Calculated properties

[r²SCAN] orthorhombic BaAg₂Zn₅ (space group Immm, No. 71): mean atoms-in-molecules (AIM) charge on Ba = 1.24 e, mean atoms-in-molecules (AIM) charge on Ag = -0.59 e, mean atoms-in-molecules (AIM) charge on Zn = -0.01 e
[r2SCAN+rVV10] monoclinic TlCrP₂Se₇ (space group C2, No. 5): mean atoms-in-molecules (AIM) charge on Tl = 0.67 e, mean atoms-in-molecules (AIM) charge on Cr = 1.26 e, mean atoms-in-molecules (AIM) charge on P = 0.52 e, mean atoms-in-molecules (AIM) charge on Se = -0.42 e
[r²SCAN] tetragonal ZrPd₆Cu (space group P4/mmm, No. 123): mean atoms-in-molecules (AIM) charge on Zr = 1.83 e, mean atoms-in-molecules (AIM) charge on Pd = -0.35 e, mean atoms-in-molecules (AIM) charge on Cu = 0.28 e
[r²SCAN] Ca4AgIn12 (space group Im-3m): mean atoms-in-molecules (AIM) charge on Ca = 1.34 e, mean atoms-in-molecules (AIM) charge on Ag = -0.57 e, mean atoms-in-molecules (AIM) charge on In = -0.40 e
[r2SCAN+rVV10] monoclinic Na₂MnZr₂Te₆ (space group C2/m, No. 12): mean atoms-in-molecules (AIM) charge on Na = 0.85 e, mean atoms-in-molecules (AIM) charge on Mn = 1.03 e, mean atoms-in-molecules (AIM) charge on Zr = 1.84 e, mean atoms-in-molecules (AIM) charge on Te = -1.07 e
[r²SCAN] triclinic Ag₂C₂O₅ (space group P1, No. 1): mean atoms-in-molecules (AIM) charge on Ag = 0.75 e, mean atoms-in-molecules (AIM) charge on C = 2.32 e, mean atoms-in-molecules (AIM) charge on O = -1.23 e
[r2SCAN+U] orthorhombic CaNi₂O₄ (space group Pnma, No. 62): mean atoms-in-molecules (AIM) charge on Ca = 1.56 e, mean atoms-in-molecules (AIM) charge on Ni = 1.42 e, mean atoms-in-molecules (AIM) charge on O = -1.10 e
[r²SCAN] CdZnO2 (space group Pna21): mean atoms-in-molecules (AIM) charge on Cd = 1.21 e, mean atoms-in-molecules (AIM) charge on Zn = 1.28 e, mean atoms-in-molecules (AIM) charge on O = -1.25 e
[r²SCAN] monoclinic La₃Ni₂Au₄ (space group C2/m, No. 12): mean atoms-in-molecules (AIM) charge on La = 1.61 e, mean atoms-in-molecules (AIM) charge on Ni = -0.41 e, mean atoms-in-molecules (AIM) charge on Au = -1.00 e
[r2SCAN+rVV10] cubic In₃GaSb₄ (space group P4̄3m, No. 215): mean atoms-in-molecules (AIM) charge on In = 0.52 e, mean atoms-in-molecules (AIM) charge on Ga = 0.41 e, mean atoms-in-molecules (AIM) charge on Sb = -0.49 e
[r²SCAN] orthorhombic WGe₂ (space group Pnma, No. 62): mean atoms-in-molecules (AIM) charge on W = 0.46 e, mean atoms-in-molecules (AIM) charge on Ge = -0.23 e
[r²SCAN] trigonal AlSnIrO₆ (space group P3̄1c, No. 163): mean atoms-in-molecules (AIM) charge on Al = 2.59 e, mean atoms-in-molecules (AIM) charge on Sn = 2.60 e, mean atoms-in-molecules (AIM) charge on Ir = 2.04 e, mean atoms-in-molecules (AIM) charge on O = -1.21 e
[r²SCAN] trigonal AgPtIrO₆ (space group P3̄1c, No. 163): mean atoms-in-molecules (AIM) charge on Ag = 1.06 e, mean atoms-in-molecules (AIM) charge on Pt = 1.75 e, mean atoms-in-molecules (AIM) charge on Ir = 2.18 e, mean atoms-in-molecules (AIM) charge on O = -0.83 e
[r²SCAN] orthorhombic YCoAl (space group Pnma, No. 62): mean atoms-in-molecules (AIM) charge on Y = 1.51 e, mean atoms-in-molecules (AIM) charge on Co = -2.14 e, mean atoms-in-molecules (AIM) charge on Al = 0.64 e
[r²SCAN] rhombohedral Mg₃AuZn₈ (space group R3m, No. 160): mean atoms-in-molecules (AIM) charge on Mg = 1.58 e, mean atoms-in-molecules (AIM) charge on Au = -1.02 e, mean atoms-in-molecules (AIM) charge on Zn = -0.47 e
[r²SCAN] Ba2Pt6ZnP (space group R-3m): mean atoms-in-molecules (AIM) charge on Ba = 1.38 e, mean atoms-in-molecules (AIM) charge on Pt = -0.55 e, mean atoms-in-molecules (AIM) charge on Zn = 0.47 e, mean atoms-in-molecules (AIM) charge on P = 0.09 e
[r²SCAN] Ba4Hf3O10 (space group I4/mmm): mean atoms-in-molecules (AIM) charge on Ba = 1.56 e, mean atoms-in-molecules (AIM) charge on Hf = 2.67 e, mean atoms-in-molecules (AIM) charge on O = -1.42 e
[r²SCAN] tetragonal Pd₁₂AuIn₃ (space group P4/mmm, No. 123): mean atoms-in-molecules (AIM) charge on Pd = -0.20 e, mean atoms-in-molecules (AIM) charge on Au = -0.16 e, mean atoms-in-molecules (AIM) charge on In = 0.85 e
[r²SCAN] tetragonal LaNi₉Si₂ (space group I4₁/amd, No. 141): mean atoms-in-molecules (AIM) charge on La = 1.55 e, mean atoms-in-molecules (AIM) charge on Ni = -0.26 e, mean atoms-in-molecules (AIM) charge on Si = 0.40 e
[r²SCAN] Rh4PdPt5 (space group P4/mmm): mean atoms-in-molecules (AIM) charge on Rh = 0.21 e, mean atoms-in-molecules (AIM) charge on Pd = 0.10 e, mean atoms-in-molecules (AIM) charge on Pt = -0.19 e
[r2SCAN+rVV10] orthorhombic La₄SbTeS₂ (space group Imma, No. 74): mean atoms-in-molecules (AIM) charge on La = 1.54 e, mean atoms-in-molecules (AIM) charge on Sb = -1.66 e, mean atoms-in-molecules (AIM) charge on Te = -1.37 e, mean atoms-in-molecules (AIM) charge on S = -1.57 e
[r²SCAN] orthorhombic Sr₃Pd₂Cu (space group Pnma, No. 62): mean atoms-in-molecules (AIM) charge on Sr = 1.26 e, mean atoms-in-molecules (AIM) charge on Pd = -1.59 e, mean atoms-in-molecules (AIM) charge on Cu = -0.60 e
[r2SCAN+rVV10] monoclinic C₆H₁₃Cl₂NO₅ (space group P2₁, No. 4): mean atoms-in-molecules (AIM) charge on C = 0.65 e, mean atoms-in-molecules (AIM) charge on H = 0.30 e, mean atoms-in-molecules (AIM) charge on O = -1.23 e, mean atoms-in-molecules (AIM) charge on N = -1.17 e, mean atoms-in-molecules (AIM) charge on Cl = -0.24 e
[r2SCAN+rVV10] orthorhombic CsCdHSe₂ (space group Cmme, No. 67): mean atoms-in-molecules (AIM) charge on Cs = 0.79 e, mean atoms-in-molecules (AIM) charge on Cd = 0.73 e, mean atoms-in-molecules (AIM) charge on H = 0.14 e, mean atoms-in-molecules (AIM) charge on Se = -0.83 e
[r²SCAN] rhombohedral NiIrPt₂ (space group R3m, No. 160): mean atoms-in-molecules (AIM) charge on Ni = 0.40 e, mean atoms-in-molecules (AIM) charge on Ir = -0.12 e, mean atoms-in-molecules (AIM) charge on Pt = -0.14 e
[r²SCAN] rhombohedral KCa₃RhO₆ (space group R3̄c, No. 167): mean atoms-in-molecules (AIM) charge on K = 0.77 e, mean atoms-in-molecules (AIM) charge on Ca = 1.59 e, mean atoms-in-molecules (AIM) charge on Rh = 1.68 e, mean atoms-in-molecules (AIM) charge on O = -1.20 e
[r2SCAN+U] FeIn2AlO6 (space group R3): mean atoms-in-molecules (AIM) charge on Fe = 1.93 e, mean atoms-in-molecules (AIM) charge on In = 1.96 e, mean atoms-in-molecules (AIM) charge on Al = 2.59 e, mean atoms-in-molecules (AIM) charge on O = -1.41 e
[r²SCAN] monoclinic Sr₄Rh₂Ag (space group Cm, No. 8): mean atoms-in-molecules (AIM) charge on Sr = 1.17 e, mean atoms-in-molecules (AIM) charge on Rh = -1.71 e, mean atoms-in-molecules (AIM) charge on Ag = -1.27 e
[r²SCAN] orthorhombic CaLaMg₁₀ (space group Pmmm, No. 47): mean atoms-in-molecules (AIM) charge on Ca = 1.32 e, mean atoms-in-molecules (AIM) charge on La = 1.11 e
[r2SCAN+rVV10] CuScSn2Se5 (space group Cmc21): mean atoms-in-molecules (AIM) charge on Cu = 0.42 e, mean atoms-in-molecules (AIM) charge on Sc = 1.76 e, mean atoms-in-molecules (AIM) charge on Sn = 1.01 e, mean atoms-in-molecules (AIM) charge on Se = -0.84 e
[r2SCAN+rVV10] Cs2CN2 (space group Immm): mean atoms-in-molecules (AIM) charge on Cs = 0.83 e, mean atoms-in-molecules (AIM) charge on C = 1.54 e, mean atoms-in-molecules (AIM) charge on N = -1.60 e
[r²SCAN] orthorhombic NiSn₄ (space group Fddd, No. 70): mean atoms-in-molecules (AIM) charge on Ni = -0.42 e, mean atoms-in-molecules (AIM) charge on Sn = 0.10 e